Calculated properties

formula & method & remark & barrier along the proposed path, relative to the separately adsorbed reactants [eV] \\
\hline
the reaction HCOOH* + Cl* → HCOO* + HCl* on Mo(111) & r²SCAN+rVV10//rev-vdW-DF2 & the same calculation in rev-vdW-DF2 missed its lab check; freeing the products takes more than this barrier; no saddle, and the path may rise further; a reactant or product has no intact minimum & 1.21 \\
reaction Co(EtCp)2* + O* → Co(cyclo[C(CHCH3)CHCHCHCH])(EtCp)* + OH* on Co(0001) & RPBE//rev-vdW-DF2 & no saddle, and the path may rise further; the top lies below the separated reactants or products & 1.05 \\